otherwise hydrogen-saturated 2×1 silicon (001) surface, band of the rock of GeH3 bonded to Ge (2 modes per cell) at the reacting site after the step GeH4(g) → GeH3* + H* (at the two atoms of one dimer (bare Si and bare Ge)), cell area 2.4 nm² by r²SCAN+rVV10 (remark: not checked against measurements; the product may have lower forms) -> infrared intensity (per cell, field normal to the surface) 1.2 km/mol